First-principles data

## gaseous C4F10, name: decafluorobutane
binary-encounter-Bethe (BEB) theory on G0W0 levels//ωB97X-D3(BJ) results
remark: not checked against measurements
electron energy E_max at peak ionization cross section: 121 eV

## gaseous Sn(hmds)(OH), name: (bis(trimethylsilyl)amido)(hydroxo)tin
binary-encounter-Bethe (BEB) theory on G0W0 levels//ωB97X-D3(BJ) results
remark: not checked against measurements
electron energy E_max at peak ionization cross section: 68 eV

## gaseous InH3(CO), name: carbonyltrihydridoindium
binary-encounter-Bethe (BEB) theory on G0W0 levels//ωB97X-D3(BJ) results
remark: not checked against measurements
electron energy E_max at peak ionization cross section: 78 eV

## gaseous ZnH(SiH3), name: hydrido(silyl)zinc
binary-encounter-Bethe (BEB) theory on G0W0 levels//ωB97X-D3(BJ) results
remark: not checked against measurements
electron energy E_max at peak ionization cross section: 66 eV

## gaseous [LiBr]2, name: lithium bromide dimer
binary-encounter-Bethe (BEB) theory on G0W0 levels//ωB97X-D3(BJ) results
remark: not checked against measurements
electron energy E_max at peak ionization cross section: 54 eV